Simulation summary

RbMgCrF₆(112̄0) (P312), slab thickness = 7.8 Å / r2SCAN / maximum spin magnetic moment on a single atom: 2.552 μ_B
Cs₂NaFeCl₆ double perovskite(110) (Fm3̄m), slab thickness = 7.3 Å / r2SCAN / maximum spin magnetic moment on a single atom: 4.017 μ_B
Ba₃Ni₂O₆(101) (I4/mmm), slab thickness = 7.6 Å / r2SCAN / maximum spin magnetic moment on a single atom: 1.751 μ_B
SrV3O7 (Pmmn) / PBEsol / maximum spin magnetic moment on a single atom: 0.736 μ_B
LiSc₂NbO₆ (R3), Ti_Nb, 1-in-4 replacement / r2SCAN (remark: doubtful: differences from other cells or methods may come from unequal k-meshes, smearings or other settings) / maximum spin magnetic moment on a single atom: 0.267 μ_B
rutile MgF2 (P42/mnm), Bi substituting for Mg, 1 in 8 / r2SCAN (remark: doubtful: differences from other cells or methods may come from unequal k-meshes, smearings or other settings) / maximum spin magnetic moment on a single atom: 0.203 μ_B
Cs₄RhO₄ (C2/m) / SCAN / maximum spin magnetic moment on a single atom: 1.618 μ_B / median optical transition energy: 6.154 eV
K4MnCl6 (Im-3m) / r2SCAN+rVV10 / maximum spin magnetic moment on a single atom: 4.567 μ_B
NaMnCl3 (R-3) / HSE06 / maximum spin magnetic moment on a single atom: 4.590 μ_B
Bi₃TaO₇ (C222₁), Mo_Ta, 1-in-4 replacement / r2SCAN+D3(BJ) (remark: doubtful: differences from other cells or methods may come from unequal k-meshes, smearings or other settings) / maximum spin magnetic moment on a single atom: 0.527 μ_B
tetragonal PtS, vanadium dopant on a platinum site, 1-in-16 replacement / r2SCAN / maximum spin magnetic moment on a single atom: 2.505 μ_B
SrMoGeO₅ (C2/c), V_Ge⁰, supercell of 32 atoms / PBEsol / maximum spin magnetic moment on a single atom: 0.000 μ_B
SrCuCo₂F₈(010) (Cmmm), slab thickness = 10.8 Å / HSE06 / maximum spin magnetic moment on a single atom: 2.731 μ_B
Cs₄RuO₄ (I4/m) / r2SCAN+D3(BJ)-ATM (remark: not the ground state) / maximum spin magnetic moment on a single atom: 1.149 μ_B
Mn2GeO4 (Pbam), (010) surface, 13.9 Å film / r2SCAN (remark: not the ground state; doubtful: the result may have an error that comes from the set-up or the analysis) / maximum spin magnetic moment on a single atom: 4.337 μ_B
BaGd2CoO5 (Immm) / HSE06 / maximum spin magnetic moment on a single atom: 6.931 μ_B
ThCrS₃(001) (Pnma), slab thickness = 5.8 Å / HISS (remark: not the ground state) / maximum spin magnetic moment on a single atom: 3.428 μ_B
TiMnTe4 (P-3m1) / HISS / maximum spin magnetic moment on a single atom: 4.128 μ_B
Rb₂OsF₆ (Fm3̄m) / HSE06 / maximum spin magnetic moment on a single atom: 1.681 μ_B
GdCu₄Ga (F4̄3m) / HSE06 / maximum spin magnetic moment on a single atom: 6.895 μ_B
Cs₂PoBr₆ (Fm3̄m), In_Po, 1-in-4 replacement / r2SCAN / maximum spin magnetic moment on a single atom: 0.084 μ_B
MgCdZn₄O₆, slab model of the (100) surface, thickness ≈ 13 Å, indexed as {001} in the underlying tetragonal cell, Ni substituted for the outermost Zn / HSE06 / maximum spin magnetic moment on a single atom: 1.745 μ_B
SrCuMnTe3 (P21/m), (010) surface, 4.1 Å film / PBEsol+SOC / maximum spin magnetic moment on a single atom: 3.876 μ_B / maximum on-site orbital magnetic moment (absolute value): 0.052 μ_B
Cr₂GaN(112̄0) (R3m), slab thickness = 4.2 Å / PBEsol (remark: doubtful: differences from other cells or methods may come from unequal k-meshes, smearings or other settings) / maximum spin magnetic moment on a single atom: 1.313 μ_B
3R-ScCuO₂, Bi_Cu, 1-in-7 replacement / r2SCAN (remark: doubtful: differences from other cells or methods may come from unequal k-meshes, smearings or other settings) / maximum spin magnetic moment on a single atom: 0.217 μ_B
M'-type GdTaO₄ / HLE17 / maximum spin magnetic moment on a single atom: 6.661 μ_B
HfGeO₄ (I4₁/a), Ru_Hf, 12.5% Ru doping / PBEsol (remark: doubtful: differences from other cells or methods may come from unequal k-meshes, smearings or other settings) / maximum spin magnetic moment on a single atom: 1.251 μ_B
Cs₂InCrI₆(110) (Fm3̄m), slab thickness = 16.6 Å / r2SCAN (remark: not the ground state) / maximum spin magnetic moment on a single atom: 3.312 μ_B
WVS₃Te (P3m1) / HSE12 / maximum spin magnetic moment on a single atom: 1.240 μ_B
NiCN₂ (Cmcm) / HSE12s / maximum spin magnetic moment on a single atom: 1.686 μ_B
CsErS₂ (R3̄m) / TASK / maximum spin magnetic moment on a single atom: 2.761 μ_B
karrooite (MgTi2O5) (Cmcm), W substituting for Mg, 1 in 6 / HSE06 (remark: doubtful: differences from other cells or methods may come from unequal k-meshes, smearings or other settings) / maximum spin magnetic moment on a single atom: 0.989 μ_B